First-principles data

Within r²SCAN, arsenic-doped germanium (Fd-3m) with a substitutional dopant concentration of 8.1×10²⁰ cm⁻³ (1.85 at.%) (periodic dopants in charge state q = 0, undoped lattice parameters from r2SCAN) (remark: not checked against measurements; rough, as the carriers share unlike valleys) is found to have a theoretical lattice-strain component of ΔE$_g$ upon doping of -0.021 eV.
Within r²SCAN, gallium-doped germanium (Fd-3m) with a substitutional dopant concentration of 3.4×10²⁰ cm⁻³ (0.781 at.%) (periodic dopants in charge state q = 0, undoped lattice parameters from r2SCAN) (remark: not checked against measurements) is found to have a theoretical lattice-strain component of ΔE$_g$ upon doping of 0.000 eV.